Calculated properties

Formula, Space group, Method, Result
Ba2Cu3Se5, Cmmm, vdW-DF-cx, DOS within ~0.2 eV of EF 0.420 states/eV per atom
NiCuIn intermetallic, "F-43m, No. 216", TM, DOS within ~0.2 eV of EF 0.524 states/eV per atom; mean magnitude of the group velocity on the Fermi surface 7.293 10⁵ m/s